First-principles data

[transition-state theory on rev-vdW-DF2//r²SCAN+rVV10 (no better than guessing on published processes)] clean germanium (100) with p(2×2) buckled dimers versus amorphous SiO₂ with OH groups at a density of 4.1 nm⁻², initial uptake of Ge2H6 with no inhibitor, precursor at 10 Pa (remark: this method missed its lab check on sticking probabilities; first steps on ideal surfaces, not a film's selectivity; one patch of a glass that a learned potential made; the limits are for a further step that takes 1 s or no time; the slab has a lower form; this approach missed its lab check on selectivity; uptake on bare Ge is rough): lower bound for the base-10 logarithm of the ratio of uptake rates on clean, unterminated Ge versus SiO₂ at 500 °C = 6.3, lower bound for the base-10 logarithm of the ratio of uptake rates on clean, unterminated Ge versus SiO₂ at 600 °C = 4.4, upper limit of log10 selectivity (ratio of uptake rates) for bare Ge over SiO₂ at 500 °C = 7.4, upper limit of log10 selectivity (ratio of uptake rates) for bare Ge over SiO₂ at 600 °C = 6.6